CaCu4Zn2 [I4/mmm], on the lattice of CaAg4Zn2 by HISS => calculated energy gap 0.00 eV
monoclinic YSc2N3 [P21/m, No. 11] by M06-2X => calculated energy gap 3.55 eV